Calculated properties

In(OH)2(H2O)-PH2 (InP cluster model) + H2O at TS1 of aqueous In-P bond cleavage (2 further explicit waters, in pure water, hydrolysis; at this point: H transfer) was studied in ωB97M-V/SMD//B3LYP-D4, where its WBI(In–P_leaving) equals 0.69, its charge of the central In in Knizia's intrinsic atomic orbital scheme equals 1.45 e and its IAO partial charge of the leaving phosphorus atom equals -0.05 e.
Within ωB97M-V//ωB97X-D3(BJ), the gas-phase ion-pair formation e⁻ + SbH2Me → SbHMe⁺ + H⁻ + e⁻ (remark: not checked against measurements) is found to have a thermodynamic energy threshold E_thr at 0 K of 10.01 eV.